Computed values

formula & space group & method & relative energy of the lowest competing CSP structure (this crystal = 0, both MLIP-relaxed) [meV per atom] \\
\hline
CaTb$_2$Mg$_2$Ni$_3$ intermetallic & Cm, #8 & a learned potential & -17 \\